DFT results

Task: estimate the LAK on r²SCAN geometries result for an O atom (bonded to 1 In, 1 Ga and 2 Zn at 1.89 to 2.31 Å) in amorphous InGaZnO4 (cooled at 270 K/ps) (defect-free, quenched sample 7) (remark: such values missed their lab check; a learned potential made the glass).
Answer: quadrupole coupling C_Q of ¹⁷O -1.53 MHz